formula & theory & remark & mass per unit volume [g/cc] & elastic modulus (E) [GPa] & ⟨CN⟩ & average bond distance [Å] & formation energy [eV atom⁻¹] \\
\hline
amorphous indium-antimony-tellurium (17 at.% In, 36 at.% Sb and 47 at.% Te) & r²SCAN+rVV10 & a learned potential made the glass & 5.975 & 26.5 & 3.04 & 2.900 & -0.0903 \\